DFT results

Q: What does rev-vdW-DF2 give for the Br_Mo defect 4.1 Å beneath the Si-terminated (110) surface of Mo<sub>3</sub>Si (remark: this method missed its lab check on pure metals)?
A: The substitution energy ΔE<sub>sub</sub> (Br source: HBr gas minus 0.5 H<sub>2</sub>, Mo sink: solid Mo) is 4.49 eV.

Q: What does rev-vdW-DF2 give for P in place of one Ti atom in the top plane of the Si/Ti-terminated C54-TiSi2(131) surface (axis convention a < b < c) (remark: this method missed its lab check on pure metals; metastable, as the impurity lies lower away from the site)?
A: The substitution energy E<sub>sub</sub> with PH<sub>3</sub> gas minus 3/2 H<sub>2</sub> as the P reservoir and solid Ti as the Ti reservoir is 0.78 eV and the energy change on moving the impurity to this site from an equivalent site 4.6 Å below the surface is -2.52 eV.

Q: What does rev-vdW-DF2 give for O_Al in Al<sub>3</sub>Ti(110) (Al termination, depth 1.1 Å) (off-site relaxation of O) (remark: this method missed its lab check on pure metals; metastable, as a structure with a displaced host atom lies lower)?
A: The E<sub>sub</sub> (O from H<sub>2</sub>O(g) − H<sub>2</sub>(g), Al to Al(s)) is 0.20 eV and the energy change on moving the impurity to this site from an equivalent site 4.0 Å below the surface is -0.48 eV.

Task: estimate the RPBE on rescaled rev-vdW-DF2 geometries result for oxygen incorporated at one Si lattice site 4.4 Å beneath the Si-terminated (112) surface of MoSi<sub>2</sub> (tetragonal) (off-site relaxation of O) (remark: the same calculation in rev-vdW-DF2 missed its lab check on pure metals).
Answer: E<sub>sub</sub> (O from H<sub>2</sub>O(g) − H<sub>2</sub>(g), Si to Si(s)) 3.87 eV

Task: estimate the RPBE on rescaled rev-vdW-DF2 geometries result for the RuAl(110) slab with one As atom substituted at the Ru site 2.1 Å below its Al/Ru-terminated surface (remark: the same calculation in rev-vdW-DF2 missed its lab check on pure metals).
Answer: substitution energy E<sub>sub</sub> with AsH<sub>3</sub> gas minus 3/2 H<sub>2</sub> as the As reservoir and solid Ru as the Ru reservoir 0.48 eV and energy change on moving the impurity to this site from an equivalent site 4.2 Å below the surface -0.47 eV

Task: estimate the BEEF-vdW on rescaled rev-vdW-DF2 geometries result for Zn in place of one Pt atom 1.0 Å below the Si-terminated PtSi(011) surface (axes b < a < c, Zn relaxes off the site) (remark: the same calculation in rev-vdW-DF2 missed its lab check on pure metals).
Answer: Zn-for-Pt substitution energy vs. solid zinc and platinum 1.39 eV and energy change on moving the impurity to this site from an equivalent site 4.0 Å below the surface -0.66 eV

Q: What does BEEF-vdW on rescaled rev-vdW-DF2 geometries give for the CoAl(110) slab with one Mg atom substituted at the Co site 0.2 Å below its Al/Co-terminated surface (off-site relaxation of Mg) (remark: the same calculation in rev-vdW-DF2 missed its lab check on pure metals)?
A: The E<sub>f</sub>(Mg_Co) vs. solid Mg and FM bulk Co is 0.03 eV and the energy change on moving the impurity to this site from an equivalent site 4.1 Å below the surface is -2.36 eV.

Q: What does RPBE on rescaled rev-vdW-DF2 geometries give for B occupying a single Al vacancy 5.5 Å below the γ-TiAl(110) surface with Al termination (indexing convention: 4 atoms per unit cell) (remark: the same calculation in rev-vdW-DF2 missed its lab check on pure metals)?
A: The substitution energy E<sub>sub</sub> with BH<sub>3</sub> gas minus 3/2 H<sub>2</sub> as the B reservoir and solid Al as the Al reservoir is 0.87 eV.

Task: estimate the r2SCAN+rVV10 on rescaled rev-vdW-DF2 geometries result for a substitutional Rh atom in the top layer of Mo(110) (remark: the same calculation in rev-vdW-DF2 missed its lab check on pure metals).
Answer: Rh-for-Mo substitution energy vs. solid rhodium and molybdenum -0.40 eV and energy change on moving the impurity to this site from an equivalent site 4.4 Å below the surface -1.00 eV

Task: estimate the RPBE on rescaled rev-vdW-DF2 geometries result for ferromagnetic Co(0001) with one Co atom at a depth of 4.0 Å replaced by Ni (remark: the same calculation in rev-vdW-DF2 missed its lab check on pure metals).
Answer: substitution energy (Ni taken from ferromagnetic solid Ni, Co returned to ferromagnetic solid Co) -0.04 eV

Q: What does r2SCAN+rVV10 on rescaled rev-vdW-DF2 geometries give for Ti in place of one Al atom 5.3 Å below the Al-terminated Al3Ta(110) surface (remark: the same calculation in rev-vdW-DF2 missed its lab check on pure metals)?
A: The Ti-for-Al substitution energy vs. solid titanium and aluminum is 0.67 eV.

Task: estimate the BEEF-vdW on rescaled rev-vdW-DF2 geometries result for a substitutional Ti atom in the top layer of Rh(110) (remark: the same calculation in rev-vdW-DF2 missed its lab check on pure metals).
Answer: Ti-for-Rh substitution energy vs. solid titanium and rhodium -2.27 eV and energy change on moving the impurity to this site from an equivalent site 5.2 Å below the surface 0.19 eV